Task: estimate the GFN1-xTB (tight binding) result for N4 Pb1 Si2 [P2$_1$/m, no. 11].
Answer: lowest zone-center optical phonon frequency (negative if imaginary) 54.73 cm⁻¹

Task: estimate the PET-OMat-S (machine-learned potential) result for Ni1 V2 [Fm$\bar{3}$m, no. 225] (at 6 GPa).
Answer: lowest zone-center optical phonon frequency (negative if imaginary) 236.2 cm⁻¹

Task: estimate the PET-OMat-S (machine-learned potential) result for W2Mo [P-3m1].
Answer: lowest zone-center optical phonon frequency (negative if imaginary) 159.1 cm⁻¹

Q: What does DFT-PBE give for wurtzite HgSe [P63mc]?
A: The lowest zone-center optical phonon frequency (negative if imaginary) is 21.24 cm⁻¹.

Q: What does PET-OMat-S (machine-learned potential) give for Al3 Cd1 Ni12 [P4/mmm, no. 123]?
A: The lowest zone-center optical phonon frequency (negative if imaginary) is 78.82 cm⁻¹.

Task: estimate the SevenNet-0 (machine-learned potential) result for Ge1 O6 Zr2 [P$\bar{3}$m1, no. 164].
Answer: lowest zone-center optical phonon frequency (negative if imaginary) -166.9 cm⁻¹

Task: estimate the SevenNet-l3i5 (machine-learned potential) result for Al1 Hf2 Li1 O6 [Pmm2, no. 25].
Answer: lowest zone-center optical phonon frequency (negative if imaginary) -277.1 cm⁻¹

Q: What does Tersoff (force field) give for a nanosheet of B1 N1 (strained +0.75% along both in-plane axes)?
A: The lowest zone-center optical phonon frequency (negative if imaginary) is 887.3 cm⁻¹.

Q: What does AM05 give for rutile SnO2 [P42/mnm] (-1% biaxial strain in the (110) plane)?
A: The lowest zone-center optical phonon frequency (negative if imaginary) is 92.66 cm⁻¹.

Q: What does DFT-PBE give for Mo3Ni [Pm-3m]?
A: The lowest zone-center optical phonon frequency (negative if imaginary) is 180.7 cm⁻¹.

Q: What does DFT-PBEsol give for LiMgPdHg [F-43m] (remark: doubtful)?
A: The lowest zone-center optical phonon frequency (negative if imaginary) is 123.0 cm⁻¹.

Q: What does PET-OMat-S (machine-learned potential) give for Co1 Mn1 Ni6 [P4/mmm, no. 123]?
A: The lowest zone-center optical phonon frequency (negative if imaginary) is 145.2 cm⁻¹.

Task: estimate the DFT-PBE result for L12 ScAl$_3$ [Pm$\bar{3}$m, no. 221] (under biaxial strain of +1.5% in the (001) plane, other dimensions fixed).
Answer: lowest zone-center optical phonon frequency (negative if imaginary) 215.8 cm⁻¹

Task: estimate the PBE+D3(BJ) result for In4 S1 Se3 [P3m1, no. 156].
Answer: lowest zone-center optical phonon frequency (negative if imaginary) 18.09 cm⁻¹

Q: What does DFT-PBE give for TiRuIrAl [P4mm] (+2% uniaxial strain along [110], other dimensions held)?
A: The lowest zone-center optical phonon frequency (negative if imaginary) is 128.8 cm⁻¹.

Q: What does DFT-PBEsol give for SiC3 [P-4m2] (+4.5% biaxial strain in the (001) plane, other dimensions held)?
A: The lowest zone-center optical phonon frequency (negative if imaginary) is 464.0 cm⁻¹, the orientationally averaged electronic relative permittivity ε$_r$,∞ is 7.305 and the static refractive index n(0) averaged over directions is 2.703.

Q: What does Stillinger-Weber (force field) give for Cd2 S3 Se1 Zn2 [P3m1, no. 156]?
A: The lowest zone-center optical phonon frequency (negative if imaginary) is 59.96 cm⁻¹.

Task: estimate the SevenNet-l3i5 (machine-learned potential) result for SnSi4C5 [I-4].
Answer: lowest zone-center optical phonon frequency (negative if imaginary) 199.1 cm⁻¹

Q: What does DFT-PBE give for HgZnS2 [R3m] (+3% biaxial strain in the (0001) plane)?
A: The lowest zone-center optical phonon frequency (negative if imaginary) is 38.65 cm⁻¹.

Q: What does PBE+D3(BJ) give for Al2 Ga2 S1 Se3 [P3m1, no. 156]?
A: The lowest zone-center optical phonon frequency (negative if imaginary) is 14.39 cm⁻¹ and the orientationally averaged electronic relative permittivity ε$_r$,∞ is 7.009.

Q: What does PBE+D3(BJ) give for Ga1 In1 Se1 Te1 [R3m, no. 160] (under biaxial strain of +1.5% in the (0001) plane, other dimensions fixed)?
A: The lowest zone-center optical phonon frequency (negative if imaginary) is 42.56 cm⁻¹.

Task: estimate the DFT (r2SCAN) result for N4 Sc3 Zr1 [Pm$\bar{3}$m, no. 221].
Answer: lowest zone-center optical phonon frequency (negative if imaginary) 235.4 cm⁻¹

Q: What does MACE-MPA-0 (machine-learned potential) give for Co3 Mo5 Pt2 [P4/mmm, no. 123]?
A: The lowest zone-center optical phonon frequency (negative if imaginary) is 54.32 cm⁻¹.

Task: estimate the DFT-PBEsol result for Ge1 Si3 [R3m, no. 160].
Answer: lowest zone-center optical phonon frequency (negative if imaginary) 90.57 cm⁻¹